With HSE06, we obtain for Cs<sub>2</sub>F<sub>6</sub>LiRh (space group Fm-3m, #225) a calculated band gap of 4.37 eV.
With r2SCAN, we obtain for In3TiCu2O6 (space group C2/m) a ⟨d⟩ from the Cu site to its 2 NNs of 1.864 angstrom.
With HSE06+BSE, we obtain for Cl<sub>6</sub>CsI (space group R-3, #148) (-4.5% equibiaxial strain in (0001), other strain components zero) an E<sub>b</sub>^exc of the direct-exciton ground state of 1.342 eV, a lowest optically allowed excitonic transition energy of 2.348 eV and an onset energy of strong light absorption (abs. coeff. 10/μm) of 2.309 eV.
Calculations on Au<sub>3</sub>Cr (space group Pm-3m, #221) (up-up-down magnetic order) with HSE06 yield a calculated band gap of 0.00 eV.
Calculations on GeP<sub>4</sub>SnTe<sub>8</sub> (space group C2/m, #12) (cell parameters taken from SnGeAs<sub>4</sub>Te<sub>8</sub>) with HSE06 (remark: doubtful: a control may not isolate what it is meant to, or may not be quite as described) yield a calculated minimum direct band gap of 0.384 eV.
With Stillinger-Weber (force field), we obtain for Cd5 S1 Se1 Te3 (space group #160) (+4.5% isotropic strain within the (0001) plane) an energy difference ΔE with respect to the unstrained lattice of 34.43 meV atom⁻¹ and a mean in-plane normal stress in the tension-positive convention of 3.807 GPa.
With vdW-DF2, we obtain for Ga<sub>4</sub>Ti<sub>3</sub> (space group Immm, #71) a DOS near E<sub>F</sub> (about ±0.2 eV) of 0.550 states/eV per atom.
Calculations on AlCr (space group Fd-3m, #227) ((110) in-plane biaxial strain of +1.5%) with evGW0@r2SCAN yield a calculated minimum direct band gap of 1.056 eV.
Calculations on AlBiO<sub>3</sub> (space group R-3c, #167) with WC yield a c<sub>11</sub> of 296.9 GPa, a c<sub>12</sub> of 176.6 GPa, a c<sub>13</sub> of 95.15 GPa, a c<sub>33</sub> of 371.6 GPa and a c<sub>44</sub> of 59.03 GPa.
With PBEsol, we obtain for AgAlHfPd (space group P-42m, #111) (remark: doubtful) a total energy with respect to the F-43m-ordered phase of 1.851 meV atom⁻¹.
With M06, we obtain for AlCr<sub>2</sub>O<sub>6</sub>Sc (space group R3, #146) a calculated band gap of 4.36 eV.
Calculations on C<sub>5</sub>Ca<sub>4</sub>FeNi<sub>2</sub> (space group C2/m, #12) ((001) in-plane biaxial strain of -3%) with PBEsol+DMFT (remark: not the ground state) yield a largest persistent d-electron local moment in the paramagnet of 1.393 μB, a largest instantaneous d-electron local moment of 2.032 μB and an effective mass enhancement of 2.591.
Calculations on NaCaLuF6 (space group P3) with PET-MAD-S 1.6 (machine-learned potential) yield a lowest Γ-point phonon frequency excluding acoustic modes (imaginary reported as negative) of 62.41 cm^-1.
Calculations on C18H12F4 (space group P-1) with GLLB-SC (remark: doubtful) yield an orientationally averaged effective hole mass (harmonic average) of 0.647 m₀.
With TASK, we obtain for Ga5P2As2Sb (space group C2) an orientationally averaged effective hole mass (harmonic average) of 0.210 m₀.
With r2SCAN, we obtain for LaTiAl2O6 (space group P4/mmm) (on the lattice of LaYAl2O6) a magnetic moment per atom of 0.10 μB per atom.
With r2SCAN+D3(BJ), we obtain for BeF<sub>4</sub>Na<sub>2</sub> (space group I-42m, #121) (remark: doubtful: it includes the strain energy of another functional's geometry) a heat of formation of -3.14 eV/atom.
With r2SCAN, we obtain for HfZnPd6 (space group P4/mmm) a mass density of 12.05 g/cm^3, an average nearest-neighbour interatomic distance of 2.745 angstrom, a cell parameter a of 3.951 angstrom, a c lattice constant of 15.58 angstrom and a ⟨d⟩ from the Zn site to its 12 NNs of 2.763 angstrom.
With PET-OMat-S (machine-learned potential), we obtain for As<sub>4</sub>In<sub>2</sub>PbZn (space group I-42m, #121) (remark: without LO-TO splitting) a maximum zone-center phonon frequency (no LO-TO splitting) of 212 cm^-1.
Calculations on Co<sub>4</sub>Nb<sub>2</sub>NiW (space group Pmmm, #47) with PET-OMat-S (machine-learned potential) yield a bulk modulus of 215 GPa.
Calculations on C<sub>7</sub>H<sub>3</sub>F<sub>2</sub>As (space group P2<sub>1</sub>/m, #11) (P = 4 GPa) with HSE12s yield a calculated band gap of 2.48 eV.
With BLYP, we obtain for Cl<sub>6</sub>In<sub>2</sub>RbTi (space group R3, #146) a DOS near E<sub>F</sub> (about ±0.2 eV) of 0.548 states/eV per atom, a spin polarization around the Fermi energy of 100 % and a max. atomic spin moment m<sub>s</sub> of 0.949 μB.
Calculations on AgZn<sub>5</sub> (space group Cmmm, #65) (+2.4% equibiaxial strain in (001), other strain components zero) with PBEsol (remark: doubtful) yield an energy difference ΔE with respect to the unstrained lattice of 8.613 meV atom⁻¹.
With LAK, we obtain for MgPt5Sn (space group P4/mmm) a calculated band gap of 0.00 eV.
With AM05, we obtain for CGe<sub>3</sub>Si<sub>2</sub> (space group P3m1, #156) (+4.5% shear, axes [11-20] and [0001]) a DOS near E<sub>F</sub> (about ±0.2 eV) of 0.124 states/eV per atom.
With r2SCAN, we obtain for AlGa<sub>2</sub>In<sub>2</sub>Sb<sub>5</sub> (space group C2, #5) an orientationally averaged effective hole mass (harmonic average) of 0.077 m₀ and a total energy with respect to the I-4m2-ordered phase of -1.331 meV atom⁻¹.
Calculations on Ni<sub>4</sub>PtRu (space group C2/m, #12) with r2SCAN yield a DOS near E<sub>F</sub> (about ±0.2 eV) of 1.717 states/eV per atom.
Calculations on CoCu<sub>2</sub>I<sub>4</sub> (space group Fmm2, #42) with HSE06 yield a max. atomic spin moment m<sub>s</sub> of 2.561 μB and a median optical transition energy of 7.754 eV.
Calculations on BaSrCdLaTe4 (space group P2/m) with PET-OMat-S (machine-learned potential) yield a heat of formation of -1.31 eV/atom.
With HSE06, we obtain for Ge<sub>3</sub>Sc<sub>5</sub> (space group P6<sub>3</sub>/mcm, #193) ((0001) in-plane biaxial strain of +1.5%) (remark: doubtful: the average over energy may be far from the value at the Fermi level itself, and can even change the other way) a DOS near E<sub>F</sub> (about ±0.4 eV) of 0.433 states/eV per atom.
With HLE16, we obtain for Na2PbMnP2O8 (space group P-3m1) a magnetic moment per atom of 0.36 μB per atom.
Calculations on L10 PtV with r2SCAN yield a DOS near E<sub>F</sub> (about ±0.2 eV) of 0.610 states/eV per atom, an average Fermi velocity of 5.023 10⁵ m/s, an arithmetic mean of the Voigt and Reuss shear moduli of 150.4 GPa, a VRH-averaged elastic modulus E of 379.1 GPa, a c<sub>11</sub> of 570.6 GPa and a c<sub>12</sub> of 72.73 GPa.